{"compound": "TeS7", "space_group": "P21/c", "system": "light: 450, lifetime: 1, gap: HSE06, bands: semilocal", "method": "a photovoltaic cell's simulation (drift-diffusion, with HSE06's gap and AMSET on r2SCAN's bands)", "monochromatic cell efficiency η at 450 nm [%]": 54.2, "open-circuit voltage (V_OC) at a laser wavelength of 450 nm [V]": 1.95, "short-circuit current per unit incident power under 450 nm laser illumination [mA/W]": 349, "fill factor under 450 nm laser illumination [%]": 80}